the reaction H2* + F* → HF* + H* on Mo(110) precovered with 7.1 F per nm² (A = 1.12 nm²) was studied in harmonic transition-state theory on optB88-vdW//rev-vdW-DF2 (remark: the same calculation in rev-vdW-DF2 missed its lab check on clean surfaces' barriers; the layer rearranges into a higher form than its reference, and a lower one may exist), where its log10 of the forward rate constant in s⁻¹ (200 °C, per site at unit coverages) equals 4.8, its log10 of the forward rate constant in s⁻¹ (300 °C, per site at unit coverages) equals 6.1 and its log10 of the forward rate constant in s⁻¹ (400 °C, per site at unit coverages) equals 7.1.

an isolated system of one neutral selenium atom and one neutral indium atom (energy: CM frame, scattering: classical, potential: repulsive part, state: lowest found) was studied in scalar-relativistic r2SCAN (remark: not checked against measurements), where its momentum-transfer cross section (at 100 eV) equals 4.66 Å², its momentum-transfer cross section (at 300 eV) equals 3.00 Å², its momentum-transfer cross section (at 1000 eV) equals 1.69 Å² and its momentum-transfer cross section (at 3000 eV) equals 0.881 Å².

The complex formed by Zn on a lattice site and B on a lattice site in c-silicon (net magnetization 0 μB (q = -1), 1 μB (q = -2)) was studied in HISS (remark: the pair isn't bound at some charges), where its mass-weighted displacement ΔQ between the charge states (-1/-2) equals 3.64 amu^½ Å and its largest displacement of an atom between the charge states (-1/-2) equals 0.42 Å.

Within harmonic transition-state theory on rev-vdW-DF2, the reaction Al(N(CH3)2)I* → AlI* + N(CH3)2* on Al-terminated θ-CuAl2(001) (remark: this method missed its lab check on barriers) is found to have a log10 of the forward rate constant in s⁻¹ (200 °C) of 4.2, a log10 of the forward rate constant in s⁻¹ (300 °C) of 5.9, a log10 of the forward rate constant in s⁻¹ (400 °C) of 7.1 and a log10 of the backward rate constant in s⁻¹ (300 °C, per site at unit coverages) of 9.8.

Within r2SCAN+rVV10, w-BeO:Zn with Zn at 4.17% of cation sites (fully relaxed, single Be46Zn2O48 SQS) (remark: not checked against measurements) is found to have an electromechanical coupling kt² of 0.4 %.

Within one-shot HSE06 on r2SCAN+rVV10 orbitals and geometries, a free-standing wurtzite (P6_3mc) GaN(11-20) slab with 10 cation layers (bare slab subjected to a biaxial strain of -2%) (remark: not checked against measurements) is found to have a surface energy (mean of both faces, relative to the equally strained crystal) of 1.98 J/m², an energy relative to the bulk wurtzite (P63mc) phase without strain of 360.3 meV per cation and an energy of the equally strained crystal that it was cut from relative to the bulk wurtzite (P63mc) phase without strain of 21.5 meV per cation.

An O atom (bonded to 2 In, 1 Ga and 1 Zn; 2.73 Å from the defect) at an O vacancy (charge 0; the missing O was bonded to 1 In, 2 Ga and 1 Zn; nearest metals Ga at 1.5 Å, Ga at 1.7 Å, Zn at 2.2 Å, In at 2.4 Å and Ga at 3.5 Å) in InGaZnO4 in the amorphous phase was studied in HSE06 on r2SCAN geometries (remark: such values missed their lab check; a learned potential made the glass), where its quadrupole coupling C_Q of ¹⁷O equals -1.84 MHz.

the reaction BC* → B* + C* on Si-terminated tetragonal WSi2(112) was studied in rev-vdW-DF2 (remark: this method missed its lab check; the surface itself rearranges), where its activation barrier from the adsorbed reactant equals 1.81 eV.

The reaction HfCl4 → HfCl3* + Cl* on bare NiAl(110) (0.92 nm² cell) was studied in r2SCAN+rVV10, where its Bader charge of the reacting Ni atom at the transition state equals -1.44 e, its Bader charge of the reacting Hf atom at the transition state equals 2.17 e and its Bader charge of the reacting Cl atom at the transition state equals -0.76 e.

Ruddlesden-Popper Sr5Ti4O13 ((001) film clamped to the lattice of SrMoO3, space group Cmc21) was studied in r2SCAN+rVV10 (remark: not checked against measurements), where its strain energy relative to the stress-free cell equals 141.2 meV per formula unit, its mean in-plane stress (positive if tensile) equals 4.2 GPa and its imposed biaxial strain (positive if tensile) equals 1.75 %.

the reaction AsOBr2(g) → AsOBr(g) + Br(g) was studied in B2GP-PLYP-D3(BJ)//ωB97X-D3(BJ) (remark: not checked against measurements), where its bond dissociation energy at 0 K equals 0.65 eV.

Within TASK on r2SCAN geometries, SiGe:Sn (F-43m, [Sn] = 1.5×10²¹ cm⁻³, 6.25% of the Ge sublattice) (ordered-alloy model without spin-orbit coupling, periodic arrangement of neutral dopant atoms, undoped bulk r2SCAN cell dimensions) (remark: not checked against measurements) is found to have an energy of the conduction valley at L relative to the band edge (undoped host) of 0.541 eV and a change on doping in the energy of the conduction valley at L relative to the band edge of 0.053 eV.

Within detailed balance with unit sticking on rev-vdW-DF2, CH3I adsorbed on the Si-terminated TiSi(210) surface (b < c < a) (remark: this method missed its lab check on binding energies) is found to have a log10 of the desorption rate constant in s⁻¹ (200 °C) of 6.0, a log10 of the desorption rate constant in s⁻¹ (300 °C) of 7.5 and a log10 of the desorption rate constant in s⁻¹ (400 °C) of 8.6.

The reaction Si(nBu)(OH)3 → C4H11O3Si* + H* (by O-H scission; Si(nBu)(OH)3 = butyltrihydroxysilane) on clean (0001) facet of Ru (cell footprint 1.01 nm², gas pressure set to 10 Pa) was studied in transition-state theory on rev-vdW-DF2//r2SCAN+rVV10 (remark: this method missed its lab check on sticking probabilities; assumes that the H is carried off; with estimated vibrations), where its log10 of the net rate per site in s⁻¹, ignoring competing reactions (150 °C) equals 4.3, its log10 of the net rate per site in s⁻¹, ignoring competing reactions (250 °C) equals 4.3, its log10 of the net rate per site in s⁻¹, ignoring competing reactions (350 °C) equals 4.3 and its log10 of the net rate per site in s⁻¹, ignoring competing reactions (450 °C) equals 4.2.

the reaction CH2C(CH)CH* → CH2C(C)CH* + H* on Ru/Si-terminated CsCl-type RuSi(110) was studied in r2SCAN+rVV10//rev-vdW-DF2 (remark: the same calculation in rev-vdW-DF2 missed its lab check), where its activation barrier from the adsorbed reactant equals 0.66 eV.

Within rev-vdW-DF2//r2SCAN+rVV10, the reaction OMe* + BuSH → SBu* + MeOH (BuSH = butanethiol) on α-cristobalite SiO2(101) surface with 4.9 OCH3 groups per nm² (supercell area of 1.63 nm²) (remark: not checked against measurements) is found to have a reaction energy (from the separated reactants to the adsorbed products) of -0.01 eV, a reaction energy (from the separated reactants to the separated products) of 0.36 eV and a desorption energy of the gaseous product of 0.37 eV.

gaseous C2F3⁺ (triplet, cation of: trifluorovinyl radical) was studied in ωB97X-D3(BJ) (remark: a ground state's spin is unsure), where its lowest Hirshfeld spin population on one C atom equals 0.37 and its highest Hirshfeld spin population on one C atom equals 1.17.

Within ωB97X-D3(BJ), the VCl4 + Al(CH3)3 → V(CH3)Cl3 + Al(CH3)2Cl TS (ligand exchange, gas phase) (doublet pathway) is found to have a V-Cl distance (breaking bond) of 2.18 Å, a V-Cl Mayer bond order (breaking bond) of 0.99, a Al-C distance (breaking bond) of 1.98 Å, a Al-C Mayer bond order (breaking bond) of 0.96, a V-C distance (forming bond) of 3.16 Å and a V-C Mayer bond order (forming bond) of 0.09.

Within r2SCAN+rVV10, HfO2 in the orthorhombic Pbcn structure with 18.8% Sb on the cation sublattice and 4.69% charge-compensating vacancies on the O sublattice (fully relaxed, single Hf26Sb6O61 SQS) is found to have a volume per cation site of 36.20 Å³.

Within r²SCAN, Fd-3m Si_(1−x)Bi_x with x = 0.781% (3.9×10²⁰ substitutional Bi atoms per cm³) (periodic neutral impurities, r2SCAN lattice of the undoped host) (remark: not checked against measurements) is found to have a calculated change in the band gap from the dopants' lattice strain alone of 0.009 eV.

solid Ni(C8H16N3S2)2 (C8H16N3S2 has SMILES CCN(CC)C([S-])=NC(=S)N(C)C) (molecular solid crystallizing in P21/c, primitive cell containing 2 formula units) was studied in r2SCAN-D4//rev-vdW-DF2 (remark: the same calculation in rev-vdW-DF2 missed its lab check on differences between like compounds), where its static sublimation energy (no vibrations) equals 207.0 kJ/mol, its sublimation enthalpy at 298 K (estimated as the static energy minus 2RT) equals 202.1 kJ/mol and its D4 dispersion part of the static sublimation energy equals 121.5 kJ/mol.

Within PBE0-D3(BJ)/SMD//B3LYP-D4, the aqueous-phase oxidation of InCl2(H2O)-PH2 (a model cluster for InP) with H2O2 at the In-P bond (stepwise oxidation mechanism, 3 additional explicit waters, etchant concentration 1 mol/L) (remark: this method missed its lab check; the change with temperature is unreliable; the metal has fewer neighbors than in many solids, so may react far more easily than its film; the metal may hold too few waters; ωB97M-V's barriers on metals are below measured ones) is found to have a log10 of the Eyring rate per bond in s⁻¹ (80 °C, 1 mol/L of etchant) of -4.4.

An O atom (bonded to 2 In and 1 Zn; 3.39 Å from the defect) at an O vacancy (charge 0; the missing O was bonded to 2 In and 1 Ga; nearest metals In at 1.7 Å, In at 1.8 Å, Ga at 2.2 Å, In at 3.6 Å and Zn at 3.8 Å) in amorphous In-Ga-Zn oxide (In:Ga:Zn = 10:1:1) was studied in r²SCAN (remark: such values missed their lab check; a learned potential made the glass; it may ionize in a larger cell), where its quadrupole coupling C_Q of ¹⁷O equals 5.46 MHz and its field-gradient asymmetry η equals 0.51.

the Σ25 (534)[11-2] symmetric tilt grain boundary in bcc Ta was studied in LAK + Landauer transport (remark: the same calculation in r2SCAN missed its lab check), where its specific resistance equals 0.654 fΩ m², its mean electron reflection probability equals 51.7 % and its Landauer conductance per area equals 0.7899 ×10¹⁵ S/m².

Within HSE06 (relaxed in HSE06), an interstitial O2 molecule in 1:1:4 amorphous In-Ga-Zn oxide (ratio In:Ga:Zn) (at a site beside a void where it rests at charge 0 as a triplet O2 molecule, with O bonded to Zn at 2.41 Å, and O bonded to Zn at 2.22 Å) (remark: a learned potential made the glass; not checked against measurements, and a related check on crystals missed; one site in one model) is found to have an effective correlation energy U of 0.94 eV.

Within ωB97M-V//ωB97X-D3(BJ), the gas-phase dissociative electron attachment e⁻ + SiF4(NHMe2) → SiF4⁻ + HNMe2 (remark: not checked against measurements) is found to have a thermochemical threshold energy at 0 K of 0.91 eV.

Within HSE06 (partly with r2SCAN force constants) + T-matrix and Boltzmann transport, Fe incorporated on the Si sublattice in 4H-silicon carbide (4H structure, defect on Si_h with net charge -1 and 5 unpaired electrons, carrier scattering not included, 1e20 defects per cm³, mean over crystal directions) (remark: the same calculation in r2SCAN missed its lab check on dopants that give free carriers; the defect's scattering is probably a little low; leaves out scattering by the defect's spin or reorientation) is found to have a lattice thermal conductivity at 300 K (with only the defect's force-constant change) of 344 W/(m K).

Within r²SCAN, the coherent twin boundary on (111) in silver (Fm-3m) (remark: not checked against measurements) is found to have a fault energy of 9.2 mJ/m² and a fault energy before relaxation of 9.4 mJ/m².

Within RPBE, a Mo monomer on Cu(100) (remark: the same calculation in r2SCAN+rVV10 missed its lab check on metal adatoms) is found to have an adsorption energy from the free atom (negative if bound) of -2.176 eV.

P replacing Ni at the (110) twin boundary in NiSi with the MnP structure (one Ni atom replaced by solute per 0.68 nm² of GB, 1.3 Å from the boundary plane) was studied in r²SCAN (remark: not checked against measurements), where its segregation energy from a substitutional site in bulk NiSi (negative if bound) equals -0.22 eV.

Within rev-vdW-DF2, the reaction CH3CCH* → CH3CC* + H* on Al/Sc-terminated Al3Sc(111) (remark: this method missed its lab check) is found to have an activation barrier from the adsorbed reactant of 1.39 eV and an energy of the transition state relative to the gas-phase reactant of -0.83 eV.

Within ωB97X-D3(BJ), gaseous NHBr⁺ (triplet, cation of: bromohydridonitrogen) (remark: a ground state's spin is unsure) is found to have a zero-point energy of 0.316 eV.